{"compound": "ReO₂F₃ (rhenium dioxide trifluoride)", "space_group": "P2₁/c", "method": "r2SCAN+rVV10 shifted to the HSE06 gap", "direct-transition absorption onset at α = 1 × 10⁴ cm⁻¹ [eV]": 5.32, "calculated onset energy in excess of the band gap Eg [eV]": 0.02, "direct-transition absorption onset at α = 10 × 10⁴ cm⁻¹ [eV]": 5.37, "α_dir(589 nm) [per μm]": 0.00, "ideal PCE at 0.5 μm absorber thickness (direct transitions only) [%]": 0.0}
{"compound": "chromium titanium fluoride (CrTiF₅)", "space_group": "C2/m", "method": "r2SCAN+U shifted to the HSE06 gap", "direct-transition absorption onset at α = 1 × 10⁴ cm⁻¹ [eV]": 3.55, "calculated onset energy in excess of the band gap Eg [eV]": 0.21, "direct-transition absorption onset at α = 10 × 10⁴ cm⁻¹ [eV]": 4.38, "α_dir(589 nm) [per μm]": 0.00, "ideal PCE at 0.5 μm absorber thickness (direct transitions only) [%]": 1.0}
{"compound": "Ba6TeSe5", "space_group": "C2/m", "method": "r2SCAN+rVV10 shifted to the HSE06 gap", "direct-transition absorption onset at α = 1 × 10⁴ cm⁻¹ [eV]": 2.90, "calculated onset energy in excess of the band gap Eg [eV]": 0.25, "direct-transition absorption onset at α = 10 × 10⁴ cm⁻¹ [eV]": 3.20, "α_dir(589 nm) [per μm]": 0.00, "ideal PCE at 0.5 μm absorber thickness (direct transitions only) [%]": 5.2}
{"compound": "CmHBr₂", "space_group": "P6₃/mmc", "method": "r2SCAN+rVV10 shifted to the HSE06 gap", "direct-transition absorption onset at α = 1 × 10⁴ cm⁻¹ [eV]": 4.53, "calculated onset energy in excess of the band gap Eg [eV]": 0.08, "direct-transition absorption onset at α = 10 × 10⁴ cm⁻¹ [eV]": 4.71, "α_dir(589 nm) [per μm]": 0.00, "ideal PCE at 0.5 μm absorber thickness (direct transitions only) [%]": 0.0}
{"compound": "Ag1 Na2 P1 S4", "space_group": "Pmn2₁", "method": "r2SCAN shifted to the HSE06 gap", "direct-transition absorption onset at α = 1 × 10⁴ cm⁻¹ [eV]": 3.47, "calculated onset energy in excess of the band gap Eg [eV]": 0.44, "direct-transition absorption onset at α = 10 × 10⁴ cm⁻¹ [eV]": 3.96, "α_dir(589 nm) [per μm]": 0.00, "ideal PCE at 0.5 μm absorber thickness (direct transitions only) [%]": 1.4}
{"compound": "C8H7ClO2", "space_group": "P21/c", "method": "r2SCAN+rVV10 shifted to the HSE06 gap", "direct-transition absorption onset at α = 1 × 10⁴ cm⁻¹ [eV]": 5.33, "calculated onset energy in excess of the band gap Eg [eV]": 0.05, "direct-transition absorption onset at α = 10 × 10⁴ cm⁻¹ [eV]": 5.41, "α_dir(589 nm) [per μm]": 0.00, "ideal PCE at 0.5 μm absorber thickness (direct transitions only) [%]": 0.0}
{"compound": "8H polytype of cadmium iodide", "space_group": "P3m1", "method": "r2SCAN shifted to the HSE06 gap + SOC", "direct-transition absorption onset at α = 1 × 10⁴ cm⁻¹ [eV]": 3.39, "calculated onset energy in excess of the band gap Eg [eV]": 0.47, "direct-transition absorption onset at α = 10 × 10⁴ cm⁻¹ [eV]": 3.90, "α_dir(589 nm) [per μm]": 0.00, "ideal PCE at 0.5 μm absorber thickness (direct transitions only) [%]": 1.7}
{"compound": "CaTiSb(PO4)3", "space_group": "R3c", "method": "r2SCAN shifted to the HSE06 gap", "direct-transition absorption onset at α = 1 × 10⁴ cm⁻¹ [eV]": 3.69, "calculated onset energy in excess of the band gap Eg [eV]": 0.04, "direct-transition absorption onset at α = 10 × 10⁴ cm⁻¹ [eV]": 4.44, "α_dir(589 nm) [per μm]": 0.00, "ideal PCE at 0.5 μm absorber thickness (direct transitions only) [%]": 0.5}